DFT results

W on the Ni site in nickel monoaluminide (space group Pm-3m, #221) was studied in r2SCAN (remark: not checked against measurements), where its W impurity formation energy, referenced to bulk W and bulk Ni equals 2.69 eV. Within scalar-relativistic ωB97M-V, an isolated system of one neutral strontium atom and one neutral molybdenum atom (lowest potential curve found, separated-atom asymptote set to zero) (remark: not checked against measurements) is found to have an E_int at R = 1.4 Å of 35.28 eV, an E_int at R = 1.5 Å of 22.74 eV, an E_int at R = 1.6 Å of 14.54 eV, an E_int at R = 1.8 Å of 5.960 eV, an E_int at R = 2 Å of 2.874 eV and an E_int at R = 2.2 Å of 1.745 eV.